Calculated properties

Crystal & Case & Theory & Remark & Result \\
\hline
hydroxylated m-HfO$_{2}$(-111) with terminal and bridging OH coverages of 2.3 and 2.3 nm⁻² & N atom (bonded to 3 F, and to Hf of the surface) of intact adsorbed NF3, at a coverage of 0.76/nm² & HSE06 ΔSCF on r2SCAN+rVV10 geometries & not checked against measurements; at best metastable, as a reacted form is lower; less sure, as electrons probably drifted into a level that the hole pulls down & core-level N 1s binding-energy shift (relative to N bonded to 3 F in gaseous NF3) -1.30 eV \\
p(2×1)-O/Mo(110) (0.5 ML, threefold hollow) & N atom (bonded to 3 Si) of intact adsorbed trisilylamine, at a coverage of 0.89/nm² & RPBE ΔSCF on r2SCAN+rVV10 geometries & not checked against measurements; at best metastable, as a reacted form is lower & core-level N 1s binding-energy shift (relative to N bonded to 3 Si in gaseous SiH3(NSi2H6), after adding the adsorbate-free surface's work function) -0.79 eV \\
clean (0001) surface of ruthenium & N atom (bonded to 2 C and Mo, and to Ru of the surface; one of 3 alike) of intact adsorbed Mo(NMe2)4, at a coverage of 0.99/nm² & PBEsol ΔSCF on r2SCAN+rVV10 geometries & not checked against measurements & core-level N 1s binding-energy shift (relative to N bonded to 2 C and Mo in gaseous Mo(NMe2)4, after adding the adsorbate-free surface's work function) 1.06 eV \\
SiO$_{2}$(101) (α-cristobalite, single SiOH: 4.9 nm⁻²) & N atom (in C6H16NSi; bonded to 2 C and Si; accepting an H bond from O) of the adsorbed product of the step O-H* + SiMe3(NEt2) → O-SiMe2(NEt2)* + CH4, at a coverage of 0.61/nm² & r2SCAN ΔSCF on r2SCAN+rVV10 geometries & not checked against measurements; the product may have lower forms & core-level N 1s binding-energy shift (relative to N bonded to 2 C and Si in gaseous SiMe3(NEt2)) 0.82 eV; initial-state part of the N 1s shift (relative to N bonded to 2 C and Si in gaseous SiMe3(NEt2)) 1.52 eV; final-state (screening) part of the N 1s shift (relative to N bonded to 2 C and Si in gaseous SiMe3(NEt2)) -0.70 eV \\